Calculated properties

According to HSE, a C dangling bond (backed by three Si, a C adatom over a second-layer C) with added NH2 near the interface of SiO2 on the polar faces of 4H-SiC (0.4 Å into the amorphous SiO2 from interface 1, the Si face, (0001), of 4H-SiC against SiO2) (remark: one site in one model; the passivant also bonds to other atoms; the defect moves or rebonds away from this site; this method missed its lab check) has an isotropic C1̄3 hyperfine coupling of the atom with the most spin at charge state +1 of 218.4 MHz.